First-principles data

| compound | space group | functional | cell volume per atom [Å³ per atom] |
|---|---|---|---|
| Ba4Zn3Al4Si16 | P-43n | r2SCAN | 22.0 |
| AcN2 | C2/c | r2SCAN | 16.1 |
| Cr3Au2Si6 | Immm | r2SCAN | 12.9 |
| In31Bi29O | Cm | r2SCAN | 31.3 |